Simulation summary

With r2SCANh, we obtain for wurtzite BeO [P63mc] (+3.6% shear strain between [0001] and [1-100]) a computed smallest direct gap of 9.347 eV. Measurements on unstrained BeO (P63mc) find a band gap of 10.4 eV.
With WC, we obtain for cubic TaMnCoAl [F-43m] (remark: doubtful: the gap is so narrow that the bands may be crossed or inverted) a computed smallest direct gap of 0.128 eV.